First-principles data

[r2SCAN ΔSCF on r2SCAN+rVV10 geometries] α-cristobalite SiO2(101) surface with 4.9 single silanol groups per nm², surface O atom (bonded to Si, and to Hf of the adsorbate; 0.4 Å below the adsorbate-free surface's top heavy atom) beside the adsorbed product of the step Hf-O-H* + Zr(NMe2)4 → Hf-O-Zr(NMe2)3* + HNMe2 (earlier: HfCl4 binds at O-H and loses Cl as HCl, then H2O replaces the grafted group's Cl with OH, releasing HCl (three times)), adsorption density 0.61 nm⁻² (remark: its lab check passed, but had no case like this; the product may have lower forms): core-level O 1s binding energy (from the vacuum level of the adsorbate-free surface, calibrated to one measured line) = 537.00 eV, core-level O 1s binding-energy shift (relative to the substrate's own line) = -0.97 eV, initial-state part of the O 1s shift (relative to the substrate's own line) = -0.34 eV, final-state (screening) part of the O 1s shift (relative to the substrate's own line) = -0.63 eV